First-principles data

orthorhombic SnCaO₃ (Pnma, orthorhombic) by DFT (LDA) → static relative permittivity (at 0 K) 17.4
orthorhombic perovskite InNdO₃ by r2SCAN+rVV10 with PBEsol's Born charges and ε∞ → static relative permittivity (at 0 K) 20.9
anatase TiO₂ (I4₁/amd, tetragonal) by r2SCAN+rVV10 with PBEsol's Born charges and ε∞ (remark: this method missed its lab check) → static relative permittivity (at 0 K) 47.7
ferroelectric perovskite TiCdO₃ (Pna2₁, orthorhombic) by r2SCAN+rVV10 with PBEsol's Born charges and ε∞ (remark: this method missed its lab check; the cell is polar, so this may be a frozen ferroelectric's response) → static relative permittivity (at 0 K) 167.0
orthorhombic LaGaO3 (Pnma) by DFT-PBEsol → static relative permittivity (at 0 K) 27.1
Ba4Hf3O10 (I4/mmm) by DFT (LDA) (remark: its symmetry isn't settled) → static relative permittivity (at 0 K) 35.8
NaCl-type BaO by DFT (LDA) (remark: this method missed its lab check; the soft mode is very sensitive to the pseudopotentials) → static relative permittivity (at 0 K) 95.3
CaGeO₃ perovskite (Pnma, orthorhombic) by DFT-PBEsol → static relative permittivity (at 0 K) 19.5
cubic perovskite TaKO₃ by r2SCAN+rVV10 with PBEsol's Born charges and ε∞ (remark: this method missed its lab check; the soft mode is very sensitive to the pseudopotentials) → static relative permittivity (at 0 K) 225.0
perovskite ScYO₃ by DFT-PBEsol → static relative permittivity (at 0 K) 27.4
rhombohedral ZrPbO₃ (R3c, rhombohedral) by DFT-PBEsol (remark: not checked against measurements; the cell is polar, so this may be a frozen ferroelectric's response) → static relative permittivity (at 0 K) 71.0
perovskite ScNdO₃ by DFT-PBEsol → static relative permittivity (at 0 K) 25.2